First-principles data

ordered TiGa<sub>0.5</sub>Al<sub>0.5</sub> in P4/mmm, (100) surface plane, slab: large / RPBE / ΔE_Cl (RPBE): -1.541 eV